Calculated properties

[MGGAC] SrMgTiPt2 in I-4m2: calculated Eg = 0.00 eV
[GGA-PBEsol] Ti2NiPtGe2 in P-4m2: calculated Eg = 0.35 eV
[r²SCAN] Sn2PbGe2STe4 in P1: calculated Eg = 0.69 eV
[BEEF-vdW] Nb2VSi2(100) in P4/mbm, t_film = 13.0 Å: calculated Eg = 0.00 eV
[HSE] Ge-III(100), 5.9 Å film with H-terminated surfaces: calculated Eg = 2.02 eV
[evGW0@r2SCAN] K2PdCd2Cl8 in C2/m: calculated Eg = 4.75 eV
[HSEsol] FeCo2Pt(110) in P4mm, t_film = 5.6 Å: calculated Eg = 0.00 eV
[DFT-LDA] Sc2BiTe(11-20) in R-3m, t_film = 6.2 Å: calculated Eg = 0.00 eV